DFT results

compound  space group  case  method  volume per atom [Å³/atom]
monoclinic YScIn2N4  No. 8  -  r2SCAN  12.9
trigonal ZrTiSnSe6  No. 156  -  LDA  22.9
orthorhombic BaMgS2  No. 63  -  PET-OMat-S (machine-learned potential)  26.8
hexagonal SnCdSeTe  No. 186  -  rVV10  34.5
Ga3Al2N4Sb  R3m  -  HSE06  13.9
cubic V2MoCr  No. 216  +1.5% (001) biaxial strain  HSE06  13.2
TiSi3C4  R3m  -  SCAN+rVV10  11.0
Mo6RhAg  Pm-3  -  r²SCAN+D3(BJ)-ATM  15.4